First-principles data

crystal & case & functional & remark & Fermi level, counted upwards from the conduction band minimum, at which the ion takes two electrons and parts into a neutral O vacancy and a distant ion (charge +1) [eV] \\
\hline
fluorine substituting for oxygen in amorphous indium zinc oxide with In:Zn = 1:2 & O site, d(O–In) = 2.11, 2.13, 2.26, 2.32 Å in the pristine structure & HSE06 hybrid DFT & a learned potential made the glass; not checked against measurements; one site in one model; may include the glass's own relaxation; includes a lasting rearrangement of the glass & 0.47 \\
one Cl atom replacing one O atom in amorphous In-Ga-Zn oxide (In:Ga:Zn atomic ratio 2:1:2) & O site originally coordinated by Ga (1.82 Å) and three In (2.17, 2.27 and 2.31 Å) & DD-PBE0 & a learned potential made the glass; not checked against measurements; one site in one model & 0.27 \\
one F atom replacing one O atom in amorphous In-Ga-Zn oxide (In:Ga:Zn atomic ratio 1:1:4) & on a host O site, original nearest neighbours Ga (1.85 Å), Ga (1.85 Å) and Zn (1.92 Å) & r2SCAN meta-GGA & a learned potential made the glass; not checked against measurements; one site in one model & 0.82 \\
one Cl atom replacing one O atom in amorphous In-Ga-Zn oxide (In:Ga:Zn atomic ratio 1:2:1) & per-site values, averaged & HISS & a learned potential made the glass; not checked against measurements; the sites that gave a value needn't be typical & 0.22 \\
F on O's site in amorphous In-Ga-Zn oxide (In:Ga:Zn = 3:2:1) & at an O site originally bonded to Ga at 1.82 Å, Zn at 1.88 Å, In at 2.14 Å & DD-PBE0 & a learned potential made the glass; not checked against measurements; one site in one model & 0.18 \\
one F atom replacing one O atom in amorphous In-Ga-Zn oxide (In:Ga:Zn atomic ratio 2:1:1) & O site, d(O–In) = 2.10, 2.17, 2.19, 2.38 Å in the pristine structure & r2SCAN meta-GGA & a learned potential made the glass; not checked against measurements; one site in one model & 0.76 \\